DFT results

Crystal  Space group  System  Functional  Remark  Result
amorphous In-Ga-Zn oxide (In:Ga:Zn = 2:1:3)  -  O atom (bonded to 1 In, 1 Ga and 1 Zn at 1.86 to 2.17 Å), defect-free, quenched sample 1  r²SCAN with semicore states  such values missed their lab check; a learned potential made the glass  ¹⁷O quadrupole coupling constant (C_Q) 2.87 MHz
dissociation of adsorbed SiH3Cl into adsorbed SiH3 and Cl on Si/Ti-terminated C54 TiSi2(131) (a < b < c setting)  -  -  RPBE//rev-vdW-DF2  not checked against measurements  reaction energy for separately adsorbed reactants and products -1.19 eV
diamond cubic Si  Fd-3m  Sn on Si's site next to interstitial H, charge 0, spin 1/2, about C3v symmetry, nucleus: Si with 4 Si at 2.34 to 2.37 Å and 1 H at 2.49 Å, 5.85 Å from the atom with the most spin, mean of 3 alike  DD-PBE0 on HSE06 geometries  this charge is never the stable one; sensitive to the k-mesh; the isotropic part lacks core polarization  ²⁹Si Fermi contact term -1.04 MHz; silicon-29 dipolar hyperfine coupling constant (A∥ − A_iso)/2 -3.19 MHz
amorphous In-Ga-Zn oxide (In:Ga:Zn = 1:3:2)  -  Zn atom (bonded to 4 O; 3.94 Å from the defect) at interstitial H (charge -1; as a hydroxyl; nearest metals Zn at 2.6 Å, In at 2.6 Å, In at 2.7 Å, Ga at 3.0 Å and Ga at 3.1 Å)  r²SCAN  such values missed their lab check; a learned potential made the glass; metals trap two of the electrons, and in HSE06 such forms are almost never as stable as charge +1  ⁶⁷Zn C_Q 24.4 MHz; asymmetry parameter η of the electric field gradient tensor 0.33
defect-pyrochlore-type CaGeO3  -  stress-free, space group Fd-3m  r²SCAN+rVV10  not checked against measurements; the defect-pyrochlore cell's phonons weren't tested  length of the shortest cell axis 9.792 angstrom; length of the intermediate cell axis 9.792 angstrom; maximum cell edge length, max(a, b, c) 9.792 angstrom; volume per formula unit 58.68 Å^3; maximum displacement d_max from ideal sites 0.15 angstrom
amorphous In-Ga-Zn oxide (In:Ga:Zn = 5:1:3)  -  Zn atom (bonded to 4 O at 1.92 to 2.17 Å), defect-free, quenched sample 4  r²SCAN  such values missed their lab check; a learned potential made the glass  ⁶⁷Zn C_Q 21.4 MHz; asymmetry parameter η of the electric field gradient tensor 0.67
dissociation of adsorbed Mo(NH)F4 into adsorbed MoNF4 and H on Mo/N-terminated β-Mo2N(001)  -  -  RPBE//rev-vdW-DF2  -  activation energy from the adsorbed reactant 1.33 eV
rutile TiO2 with 2 Ga for Ti and 2 Cl for O in 8 formula units  -  lowest arrangement found, stress-free, space group Cm  GGA-PBEsol  not checked against measurements  lowest Γ-point optical phonon frequency (24-atom cell, no LO-TO splitting) 79 cm-1; highest zone-centre optical phonon frequency in the 24-atom cell without LO-TO splitting 811 cm-1